Simulation summary

Task: estimate the PET-OMat-S (machine-learned potential) result for HfTiC2 (space group R-3m) (-0.75% biaxial strain in the (0001) plane).
Answer: strain energy Es 1.939 meV/atom and mean in-plane stress σ∥ (positive = tensile) -3.666 GPa